r2SCAN+rVV10 gives BiCO3 [R-3m] a m*<sub>DOS</sub> (electrons) of 0.96 m0, an electron effective density of states (Nc) at 300 K of 2.4e+19 cm^-3, an energy distance from the lowest conduction band to the next of 1.27 eV, an effective mass of holes of 0.66 m0, a m<sub>h</sub>* (DOS) of 0.85 m0 and a VB effective density of states at 300 K of 2e+19 cm^-3.

r2SCAN meta-GGA gives monoclinic SmEr<sub>3</sub>S<sub>6</sub> [P2<sub>1</sub>/m] a m*<sub>DOS</sub> (electrons) of 0.83 m0, an electron effective density of states (Nc) at 300 K of 1.9e+19 cm^-3, an energy distance from the lowest conduction band to the next of 0.62 eV, an effective mass of holes of 0.74 m0, a m<sub>h</sub>* (DOS) of 1.0 m0 and a VB effective density of states at 300 K of 2.6e+19 cm^-3.